Formula; Case; Method; Remark; Shortest adsorbate–surface Ru–Co distance (Ru of the adsorbate, Co of the surface) [Å]; Shortest adsorbate–surface C–Co distance (C of the adsorbate, Co of the surface) [Å]; Largest relative Ru–C bond length change (elongation) in the adsorbed molecule [%]; Bader net charge of the adsorbate [e]
clean Co(0001) surface; bis(cyclopentadienyl)ruthenium adsorbed, slab cell with a surface area of 0.84 nm²; r2SCAN+rVV10; "crowded by its periodic images; the adsorbed molecule has a nearly broken bond"; 2.44; 2.06; 114; -0.72